{"formula": "Si5C7", "sg": "Amm2, orthorhombic", "case": "at 1.5 gigapascals", "xc": "DFT-LDA", "mean atomic volume [A^3/atom]": 12}
{"formula": "W6IrPt", "sg": "P4/mmm, tetragonal", "xc": "BLYP", "mean atomic volume [A^3/atom]": 16}
{"formula": "LiPtF6", "sg": "R-3", "case": "+1.5% biaxial strain in the (0001) plane", "xc": "GGA-PBE", "mean atomic volume [A^3/atom]": 13}
{"formula": "Hf4Ni3P8", "sg": "P-4m2, tetragonal", "xc": "SevenNet-l3i5 (machine-learned potential)", "mean atomic volume [A^3/atom]": 15}